formula & symmetry & system & functional & result \\
\hline
Li2MnCl4 & I-42m & +1.6% biaxial strain in the (001) plane & PBEsol & largest spin moment on one atom 4.331 μB; magnetocrystalline anisotropy (positive for an easy axis) -0.002 meV/atom; magnetocrystalline anisotropy per volume (positive for an easy axis) -0.014 MJ/m³; orbital moment of the most magnetic element 0.003 μB; energy relative to the unstrained cell 0.207 meV/atom; mean in-plane stress, positive in tension 0.140 GPa \\
Ga2CrTeO8 & Cmmm & +2.4% biaxial strain in the (001) plane & HSE06 & largest spin moment on one atom 2.133 μB \\